First-principles data

- ilmenite-type calcium stannate(101̄1), slab thickness = 18.2 Å: HSE06 hybrid DFT surface energy 1.36 J/m2
- CoTiSi(010) (P2₁/m), slab thickness = 7.3 Å: PET-OMat-S (machine-learned potential) surface energy 2.50 J/m2